First-principles data

crystal  space group  case  method  remark  result
TaW₇  #10  -2.25% uniaxial strain along [001]  GFN1-xTB (tight binding)  -  ΔE vs. the undeformed cell 9.896 meV/atom; uniaxial stress (+ tensile, − compressive) -8.701 GPa
Zr₂Al  #140  +1.6% biaxial strain in the (001) plane  PET-OMat-S (machine-learned potential)  -  ΔE vs. the undeformed cell 3.776 meV/atom; direction-averaged in-plane stress σ_ip (positive for tension) 1.765 GPa
ScInN₂  #166  -1.6% biaxial strain in the (0001) plane  PBE  -  ΔE vs. the undeformed cell 8.307 meV/atom; direction-averaged in-plane stress σ_ip (positive for tension) -6.963 GPa
cubic perovskite CsHgF₃  -  +2% biaxial strain in the (001) plane  PBE  -  ΔE vs. the undeformed cell 3.954 meV/atom; direction-averaged in-plane stress σ_ip (positive for tension) 1.523 GPa
Ge₅Si₃  #156  -1.2% biaxial strain in the (0001) plane  PET-OMat-S (machine-learned potential)  -  ΔE vs. the undeformed cell 3.522 meV/atom; direction-averaged in-plane stress σ_ip (positive for tension) -2.139 GPa
Ge₂SiN₄  #11  -1% uniaxial strain along [100]  SevenNet-l3i5 (machine-learned potential)  -  ΔE vs. the undeformed cell 0.756 meV/atom; uniaxial stress (+ tensile, − compressive) -1.994 GPa
Hf₂ZrTiO₈  #111  -2% uniaxial strain along [110]  MACE-MPA-0 (machine-learned potential)  -  ΔE vs. the undeformed cell -0.156 meV/atom; uniaxial stress (+ tensile, − compressive) 0.169 GPa
Mo₃W₅N₈  #12  -2.4% uniaxial strain along [001]  MACE-MPA-0 (machine-learned potential)  -  ΔE vs. the undeformed cell 16.30 meV/atom; uniaxial stress (+ tensile, − compressive) -21.85 GPa
Zn2Sc2O5  P63/mmc  -2.25% biaxial strain in the (11-20) plane  rigid-ion Morse (force field)  -  ΔE vs. the undeformed cell 7.552 meV/atom; direction-averaged in-plane stress σ_ip (positive for tension) -4.311 GPa
GeSiO4  P2  -1.5% uniaxial strain along [001], other dimensions held  PBEsol  -  ΔE vs. the undeformed cell 0.583 meV/atom; uniaxial stress (+ tensile, − compressive) -0.985 GPa
SnGeSi₂O₈  #1  +3% biaxial strain in the (001) plane  r2SCAN  -  ΔE vs. the undeformed cell 7.983 meV/atom; direction-averaged in-plane stress σ_ip (positive for tension) 3.002 GPa
mercuric sulfide  #186  +0.75% biaxial strain in the (0001) plane  WC  -  ΔE vs. the undeformed cell 0.814 meV/atom; direction-averaged in-plane stress σ_ip (positive for tension) 0.656 GPa
Cd₇S₃Se₂Te₂  #44  +0.5% biaxial strain in the (010) plane  SevenNet-l3i5 (machine-learned potential)  -  ΔE vs. the undeformed cell 0.314 meV/atom; direction-averaged in-plane stress σ_ip (positive for tension) 0.337 GPa
Ba₂Mn₂Sb₃Bi  #71  +3% biaxial strain in the (001) plane, other dimensions held  PET-OMat-S (machine-learned potential)  -  ΔE vs. the undeformed cell 12.24 meV/atom; direction-averaged in-plane stress σ_ip (positive for tension) 1.937 GPa
TiSi2O6  C2  +1.6% biaxial strain in the (001) plane, other dimensions held  PBEsol  -  ΔE vs. the undeformed cell 0.893 meV/atom; direction-averaged in-plane stress σ_ip (positive for tension) 1.023 GPa
Sc₂GaAl₃N₆  #8  +2% uniaxial strain along [001], other dimensions held  SevenNet-l3i5 (machine-learned potential)  -  ΔE vs. the undeformed cell 3.889 meV/atom; uniaxial stress (+ tensile, − compressive) 5.110 GPa
SiSn  #44  +2.4% biaxial strain in the (001) plane, other dimensions held  PBE  -  ΔE vs. the undeformed cell 11.74 meV/atom; direction-averaged in-plane stress σ_ip (positive for tension) 2.678 GPa
SnSiGe2  C2/m  +1% biaxial strain in the (001) plane  PBE  -  ΔE vs. the undeformed cell 1.751 meV/atom; direction-averaged in-plane stress σ_ip (positive for tension) 1.125 GPa
InGa₃TeSe₃  #156  +2% biaxial strain in the (0001) plane  PBE+D3(BJ)  -  ΔE vs. the undeformed cell 5.454 meV/atom; direction-averaged in-plane stress σ_ip (positive for tension) 1.556 GPa
Fe₃Co₂Pt  #74  +1% biaxial strain in the (001) plane, other dimensions held  PBE  doubtful  ΔE vs. the undeformed cell 2.978 meV/atom
willemite-II silicon nitride  -  +2% uniaxial strain along [111], other dimensions held  r2SCAN  -  ΔE vs. the undeformed cell 6.734 meV/atom; uniaxial stress (+ tensile, − compressive) 11.12 GPa
BaTiO₂S  #25  -2.4% biaxial strain in the (010) plane, other dimensions held  PBE  -  ΔE vs. the undeformed cell 12.78 meV/atom; direction-averaged in-plane stress σ_ip (positive for tension) -4.843 GPa
Cs2GeCl6  Fm-3m  -1.5% biaxial strain in the (001) plane  PBE  -  ΔE vs. the undeformed cell 0.841 meV/atom; direction-averaged in-plane stress σ_ip (positive for tension) -0.277 GPa
Sr2CuO2I2  I4/mmm  -0.8% uniaxial strain along [110]  PBE+D3(BJ)  -  ΔE vs. the undeformed cell 0.522 meV/atom; uniaxial stress (+ tensile, − compressive) -0.882 GPa
NbTi₃O₈  #12  +2.4% biaxial strain in the (100) plane  GFN1-xTB (tight binding)  -  ΔE vs. the undeformed cell 8.018 meV/atom; direction-averaged in-plane stress σ_ip (positive for tension) 5.460 GPa
HfZrNbN₃  #156  +1.5% uniaxial strain along [0001]  PBEsol  doubtful  ΔE vs. the undeformed cell 2.489 meV/atom
WMoTe4  P-3m1  -2% uniaxial strain along [0001]  rev-vdW-DF2  -  ΔE vs. the undeformed cell 1.741 meV/atom; uniaxial stress (+ tensile, − compressive) -1.081 GPa
lead(II) selenide  -  2D slab, +0.5% uniaxial strain in its plane, at right angles to a shortest lattice vector  rVV10  -  ΔE vs. the undeformed cell 0.102 meV/atom; uniaxial stress (tension positive) 0.168 N/m
titania  #62  +3% biaxial strain in the (010) plane  MACE-MPA-0 (machine-learned potential)  doubtful  ΔE vs. the undeformed cell 18.28 meV/atom; direction-averaged in-plane stress σ_ip (positive for tension) 5.443 GPa
Sc3TiN4  Pm-3m  -0.75% biaxial strain in the (110) plane  PET-OMAD-S (machine-learned potential)  -  ΔE vs. the undeformed cell 2.039 meV/atom; direction-averaged in-plane stress σ_ip (positive for tension) -4.155 GPa
rock-salt InN  Fm-3m  +1.5% uniaxial strain along [001], other dimensions held  GFN1-xTB (tight binding)  -  ΔE vs. the undeformed cell 3.019 meV/atom; uniaxial stress (+ tensile, − compressive) 4.081 GPa
Sn5Ge3  P-43m  +2.4% biaxial strain in the (001) plane  MACE-MPA-0 (machine-learned potential)  -  ΔE vs. the undeformed cell 4.372 meV/atom; direction-averaged in-plane stress σ_ip (positive for tension) 0.946 GPa